First-principles data

| crystal | symmetry | method | result |
|---|---|---|---|
| DyCu4Au | F-43m, cubic | r2SCAN meta-GGA | PDOS(EF) of dysprosium 5d orbitals per eV per atom of Dy 0.96; PDOS(EF) of copper 3d orbitals per eV per atom of Cu 0.17; PDOS(EF) of gold 5d orbitals per eV per atom of Au 0.039 |
| Cu2As | P4/nmm | r2SCAN meta-GGA | PDOS(EF) of copper 3d orbitals per eV per atom of Cu 0.15; PDOS(EF) of arsenic 4s orbitals per eV per atom of As 0.026; PDOS(EF) of arsenic 4p orbitals per eV per atom of As 0.54 |
| YCu4Ga8 | I4/mmm, tetragonal | r2SCAN meta-GGA | PDOS(EF) of yttrium 4d orbitals per eV per atom of Y 0.50; PDOS(EF) of copper 3d orbitals per eV per atom of Cu 0.099; PDOS(EF) of gallium 4s orbitals per eV per atom of Ga 0.11; PDOS(EF) of gallium 4p orbitals per eV per atom of Ga 0.20 |
| La3AgN | Cmcm, orthorhombic | r2SCAN+rVV10 | PDOS(EF) of lanthanum 5d orbitals per eV per atom of La 1.06; PDOS(EF) of lanthanum 4f orbitals per eV per atom of La 0.092; PDOS(EF) of silver 4d orbitals per eV per atom of Ag 0.057; PDOS(EF) of nitrogen 2p orbitals per eV per atom of N 0.11 |